Computed values

reaction SiH3CH3* → CH3* + SiH3* on Ni-terminated δ-Ni2Si(100) (axes b < a < c) precovered with 2.9 CH2CHCH2 per nm², surface cell area 1.05 nm²; optB88-vdW//rev-vdW-DF2 (remark: not checked against measurements; the layer rearranges into a higher form than its reference, and a lower one may exist); ΔE_rxn (species adsorbed separately): 0.41 eV
cleavage of the Si–N bond of the silicon nitride cluster model Si(NH2)2(OH)-NHSiH3 by H3PO4 in aqueous solution, plus 4 explicit H2O, etchant conc. 1 M, proceeding associatively; r²SCAN-D4/SMD//B3LYP-D4 (remark: this method missed its lab check); Gibbs free energy change from the separated reactants to the fourth intermediate (an adduct) at 25 °C: -49.1 kJ/mol; Gibbs free energy of the fifth transition state (2 H transfers) relative to the separated reactants at 25 °C: -44.1 kJ/mol; Gibbs free energy of the fifth intermediate (adduct) relative to the separated reactants at 25 °C: -80.4 kJ/mol; free energy of the sixth transition state (Si-N bond breaking) relative to the isolated reactants at 25 °C: -56.4 kJ/mol; ΔG_PC relative to isolated reactants (T = 25 °C): -109.5 kJ/mol
C (space group Fd-3m), Ni on C's site, charge +1, 1 unpaired electron; r²SCAN + T-matrix (remark: not checked against measurements; leaves out scattering by the defect's spin or reorientation; rough, as its spin state depends on the k-points; rough, as a distortion around the defect is nearly unstable); lowest resonance frequency in phonon scattering from the phase shifts, including broad resonances: 2.8 THz
an N dangling bond (backed by three Ga) with added F near the interface of Si3N4 on the polar faces of GaN, 1.1 Å into the GaN from interface 2, the N face, (000-1), of GaN against Si3N4; r2SCAN (remark: one site in one model; the site was built around H, so may be tight; a lower structure may be missing; a nearby site is lower; a lower state of another sort isn't counted; not checked against measurements); F passivation (binding) energy vs. interstitial F at 4.9 Å depth in GaN, E_F − E_VBM = 0 in GaN, positive if bound: 2.14 eV
amorphous In-Ga-Zn oxide (In:Ga:Zn = 1:2:1), H atom (neighbours Ga at 1.60 Å (which has 3 O), Zn at 1.96 Å (3 O); nearest O at 2.67 and 2.73 Å) at an O vacancy holding one H (charge -1; as H on metal; the missing O was bonded to 1 In, 1 Ga and 1 Zn; nearest metals Ga at 1.8 Å, Zn at 2.1 Å, In at 2.6 Å, Zn at 3.0 Å and Ga at 3.2 Å); HSE06 on r²SCAN geometries (remark: such values missed their lab check, which had only other elements; a learned potential made the glass; it may ionize in a larger cell; metals trap two of the electrons, and in HSE06 such forms are almost never as stable as charge +1); ²H C_Q: 0.078 MHz; quadrupole asymmetry parameter η: 0.12
homogeneous gas-phase silylation step IrCl3 + SiH2Cl2 → Ir(SiHCl2)Cl2 + HCl; PBE0-D3(BJ)//ωB97X-D3(BJ) (remark: not checked against measurements; strong spin-orbit coupling is left out); H(TS) − H(separated reactants) at 298 K for triplet step 2 of 2: -66.8 kJ/mol
amorphous gallium-zinc oxide (1:5 Ga:Zn), O atom (of a hydroxyl; neighbours Zn at 1.98 Å (which has 4 O), Zn at 2.02 Å (4 O), Zn at 2.03 Å (4 O); H at 1.008 Å; 1.01 Å from the defect) at interstitial H (charge +1; as a hydroxyl; nearest metals Zn at 2.4 Å, Zn at 2.5 Å, Zn at 2.5 Å, Zn at 2.6 Å and Zn at 2.6 Å); r2SCAN (remark: not checked against measurements; a learned potential made the glass; without the cell's charged background, about 0.2 eV higher per unit of positive charge; with the core hole its sign may differ); O 1s BE shift (initial state only) vs. mean O BE of the defect-free film: 0.59 eV; O 1s binding energy shift without final-state effects, relative to the same atom in the absence of the defect: 1.51 eV
amorphous InGaZnO_x (In/Ga/Zn molar ratio 3/1/1), Zn atom (neighbours O at 2.04, 2.05, 2.05 and 2.27 Å; H at 1.92 Å; nearest metal In at 3.13 Å; 1.92 Å from the defect) at interstitial H (charge -1; as H on metal; nearest metals Zn at 1.9 Å, In at 1.9 Å, In at 2.1 Å, In at 3.1 Å and In at 3.2 Å); LAK ΔSCF on r²SCAN geometries (remark: not checked against measurements; a learned potential made the glass; usually not the lowest form at this charge; includes a lasting rearrangement of the glass; without the cell's charged background, about 0.2 eV higher per unit of positive charge); XPS chemical shift ΔE_b of the Zn 2p level relative to its mean in the defect-free film: 0.32 eV
MoCl4* + SiH3* → MoCl3* + SiH3Cl* over the Mo/Si-terminated (110) surface of the tetragonal polymorph of MoSi2; optB88-vdW//rev-vdW-DF2 (remark: the same calculation in rev-vdW-DF2 missed its lab check); barrier height from the separately adsorbed reactants: 0.78 eV
amorphous gallium-zinc oxide (2:1 Ga:Zn), O atom (bonded to 2 Ga and 1 Zn; 3.20 Å from the defect) at an O vacancy with one H 2.0 Å away (charge -1; as H on metal; the missing O was bonded to 2 Ga and 2 Zn; the metals nearest to the vacant site are Ga at 1.5 Å, Zn at 1.6 Å, Ga at 2.0 Å, Zn at 2.7 Å and Zn at 2.8 Å); r2SCAN (remark: not checked against measurements; a learned potential made the glass; metals trap two of the electrons; without the cell's charged background, about 0.2 eV higher per unit of positive charge; with the core hole its sign may differ); O 1s BE shift (initial state only) vs. mean O BE of the defect-free film: 0.06 eV; O 1s binding energy shift without final-state effects, relative to the same atom in the absence of the defect: 0.00 eV
reaction Rh(hfac)(CO)2* → Rh(CO)2* + hfac* on Rh(111) precovered with 10.2 Si per nm², 1.57 nm² cell, hfac: hexafluoroacetylacetonate; harmonic transition-state theory on RPBE//rev-vdW-DF2 (remark: the surface itself rearranges; may be too fast, as any rise to the separated fragments isn't counted); log10(k_f/s⁻¹) at 200 °C: 11.3; log10(k_f/s⁻¹) at 300 °C: 11.6; log10(k_f/s⁻¹) at 400 °C: 11.8
a single Co adatom on one layer of pseudomorphic Pt on Ir(111); transition-state theory on r²SCAN+rVV10 (remark: not checked against measurements; the added element's arrangement is assumed; only a scale, as the barrier is under 3 kT); surface-diffusion hop rate per path, lowest-barrier direction, 250 °C: 5.7e+10 s⁻¹; surface-diffusion hop rate per path, lowest-barrier direction, 400 °C: 1.1e+11 s⁻¹